Computed values

At the r²SCAN+rVV10 shifted to the HSE06 gap level, Cs2AmCl4 (No. 139) shows a computed blueshift of the absorption onset from the bandgap of 0.00 eV, a direct absorption onset at α = 10 μm⁻¹ of 2.98 eV, a linear absorption coefficient (direct transitions, 589 nm) of 3.6 per μm and a theoretical maximum power conversion efficiency of a 0.5 μm thick solar cell from direct absorption of 21.0 %. According to r²SCAN shifted to the HSE06 gap, Na3La2US6 (No. 12) has a computed blueshift of the absorption onset from the bandgap of 0.04 eV, a direct absorption onset at α = 10 μm⁻¹ of 1.81 eV, a linear absorption coefficient (direct transitions, 589 nm) of 9.9 per μm and a theoretical maximum power conversion efficiency of a 0.5 μm thick solar cell from direct absorption of 31.3 %. According to r²SCAN shifted to the HSE06 gap, PbCuScSeS2 (Cmcm) has a computed blueshift of the absorption onset from the bandgap of 0.64 eV, a direct absorption onset at α = 10 μm⁻¹ of 2.77 eV, a linear absorption coefficient (direct transitions, 589 nm) of 0.80 per μm and a theoretical maximum power conversion efficiency of a 0.5 μm thick solar cell from direct absorption of 12.7 %. At the r²SCAN shifted to the HSE06 gap level, Cu3TeS3Cl (No. 160) shows a computed blueshift of the absorption onset from the bandgap of 0.06 eV, a direct absorption onset at α = 10 μm⁻¹ of 2.28 eV, a linear absorption coefficient (direct transitions, 589 nm) of 4.8 per μm and a theoretical maximum power conversion efficiency of a 0.5 μm thick solar cell from direct absorption of 22.5 %. At the r²SCAN+rVV10 shifted to the HSE06 gap level, Cd3AsCl3 (Pnma) shows a computed blueshift of the absorption onset from the bandgap of 0.24 eV, a direct absorption onset at α = 10 μm⁻¹ of 3.62 eV, a linear absorption coefficient (direct transitions, 589 nm) of 0.00 per μm and a theoretical maximum power conversion efficiency of a 0.5 μm thick solar cell from direct absorption of 7.8 %. At the r²SCAN shifted to the HSE06 gap level, MnCr2TiSe6 (R3) shows a computed blueshift of the absorption onset from the bandgap of 0.29 eV, a direct absorption onset at α = 10 μm⁻¹ of 0.91 eV, a linear absorption coefficient (direct transitions, 589 nm) of 38 per μm and a theoretical maximum power conversion efficiency of a 0.5 μm thick solar cell from direct absorption of 13.4 %. According to r²SCAN+rVV10 shifted to the HSE06 gap, MnSbO2At (No. 11) has a computed blueshift of the absorption onset from the bandgap of 0.56 eV, a direct absorption onset at α = 10 μm⁻¹ of 3.06 eV, a linear absorption coefficient (direct transitions, 589 nm) of 0.00 per μm and a theoretical maximum power conversion efficiency of a 0.5 μm thick solar cell from direct absorption of 8.8 %. According to r²SCAN shifted to the HSE06 gap, YWN3 (Pm) has a computed blueshift of the absorption onset from the bandgap of 0.04 eV, a direct absorption onset at α = 10 μm⁻¹ of 3.05 eV, a linear absorption coefficient (direct transitions, 589 nm) of 2.2 per μm and a theoretical maximum power conversion efficiency of a 0.5 μm thick solar cell from direct absorption of 22.5 %.